C2H6/Al(111), clean surface, associative (non-dissociative) adsorption at 0.91 nm⁻²
functional: r²SCAN+rVV10
adsorption-induced deformation energy of the surface: 0.00 eV
ΔE_def of the adsorbate: 0.00 eV
interaction energy between the distorted adsorbate and distorted surface: -0.18 eV
ΔEc,nl on adsorption (nonlocal dispersion term): -0.12 eV